Simulation summary

Compound; Space group; Case; Functional; Result
Cd2Zn3S2Te3; Cm; In_Cd center (next to 4 Te), 1 in every 6 substituted; DFT (r2SCAN); "lattice constant a 7.348 Å; lattice constant b 4.244 Å; lattice constant c 17.81 Å; mean distance from the doped site to its 4 nearest neighbours 2.854 Å; change in volume per atom 0.885 %"
SrMgIrGe2; I-4m2; Pb_Ge center, 1 in every 10 substituted; DFT (r2SCAN); "lattice constant a 4.274 Å; lattice constant c 11.38 Å; mean distance from the doped site to its 5 nearest neighbours 2.809 Å; change in volume per atom 2.920 %"
Rh4PtAl5; P4/mmm; -; DFT (r2SCAN); "lattice constant a 2.950 Å; lattice constant c 15.46 Å; density 9.148 g/cm³; mean distance to the nearest neighbour 2.586 Å; shortest distance between two atoms 2.572 Å"
stannite-type Cu2CdSiTe4; -; Cl_Te center, 1 in every 16 substituted; DFT (r2SCAN); "lattice constant a 6.125 Å; lattice constant c 11.94 Å; mean distance from the doped site to its 4 nearest neighbours 2.684 Å; change in volume per atom -0.041 %"